[rev-vdW-DF2] SnMgSi2O6 (space group R-3), R3 order with 25% unlike pairs: E_form = -2.62 eV atom⁻¹
[HSE] LiAg8 (space group P-3m1) (remark: doubtful: it includes the strain energy of another functional's geometry): E_form = -0.03 eV atom⁻¹
[r²SCAN] MnCoSi (space group Cm) (remark: not the ground state; doubtful): E_form = -0.32 eV atom⁻¹
[PET-OMAD-S (machine-learned potential)] InSb4Al2N7 (space group R3m): E_form = 0.10 eV atom⁻¹
[PET-OMAD-S (machine-learned potential)] CsGaCdCl6 (space group P312): E_form = -1.35 eV atom⁻¹
[MACE-MPA-0 (machine-learned potential)] Mo2Cr4Ti (space group R-3m): E_form = 0.01 eV atom⁻¹
[LAK] Al3B3N4As2 (space group P3m1) (remark: doubtful: it includes the strain energy of another functional's geometry): E_form = -0.47 eV atom⁻¹
[PET-OMat-S (machine-learned potential)] Ag5Al2 (space group P-1): E_form = -0.07 eV atom⁻¹
[DFT-LDA] LuScSi2 (space group Amm2) (remark: doubtful: it includes the strain energy of another functional's geometry): E_form = -0.88 eV atom⁻¹
[SG4] Cu2GaAlSe4 (space group Aem2): E_form = -0.46 eV atom⁻¹
[r²SCAN] NiTaSrAs2 (space group I-4m2): E_form = -0.73 eV atom⁻¹
[r²SCAN] PbSr3H2 (space group Cmcm): E_form = -0.70 eV atom⁻¹
[r²SCAN] Hf3Sc5C8 (space group R-3m): E_form = -0.68 eV atom⁻¹
[GGA-PBEsol] Cu4Mg4LaCa (space group P-1): E_form = -0.10 eV atom⁻¹
[SevenNet-l3i5 (machine-learned potential)] GeTe2 (space group P6_3mc) (remark: doubtful: it includes the strain energy of another functional's geometry): E_form = 0.04 eV atom⁻¹
[HSE] LaCuF6 (space group R-3m): E_form = -2.88 eV atom⁻¹